First-principles data

When Si$_3$H$_8$ adsorbed on a Co/Si-terminated CoSi(100) slab already carrying 1.3 iPr-amd per nm² (1.56 nm² cell, iPr-amd: N,N'-diisopropylacetamidinate) is calculated with RPBE//rev-vdW-DF2 (remark: the same calculation in rev-vdW-DF2 missed its lab check on clean surfaces; an adsorbate has partly split; an adsorbed state may be short-lived; it may split as it lands), the surface binding energy of the adsorbate, E$_b$ (negative if bound) is -1.08 eV.
When Mo diffusion along the Ru(0001)/N-terminated TiN(111) coincidence interface (matched at 16:13 surface cells, rotated by 13.9°, TiN strained by 0.3% and 0.3%) is calculated with r2SCAN (remark: this method missed its lab check; an idealized interface), the activation energy for diffusion along [2$\bar{1}$$\bar{1}$0] (including any defect formation energy) is 3.39 eV, the activation energy for diffusion along [01$\bar{1}$0] (including any defect formation energy) is 3.39 eV, the change in diffusion activation energy from bulk to boundary (direction of lowest activation energy) is -1.87 eV and the activation energy of the triple product sδD_gb minus that of bulk diffusion (easiest direction) is -2.87 eV.
When the elementary step SiH$_2$Cl$_2$* → SiH$_2$Cl* + Cl* on the Pt-precovered (17.7 per nm²) Si-terminated PtSi(011) surface, axes b < a < c (1.58 nm² cell) is calculated with rev-vdW-DF2 (remark: this method missed its lab check on clean surfaces' barriers; an adsorbed state may be short-lived; the path may rise further; only an estimate, as no saddle converged; further bonds break past the saddle), the transition-state energy relative to the separately adsorbed products is 0.87 eV.
We ran HSE06 on the La$_{\mathrm{Hf}}$–W$_{\mathrm{Hf}}$ center in monoclinic hafnium oxide (P2$_1$/c, no. 14) (charge +2, spin 1/2, about C1 symmetry, nucleus: Hf with 7 O at 2.01 to 2.24 Å, 2.22 Å from the atom with the most spin) and found that its atomic spin population (Voronoi partitioning) is -0.005 electrons and its N$_d$↑ − N$_d$↓ in the atom's PAW sphere is -0.004 electrons.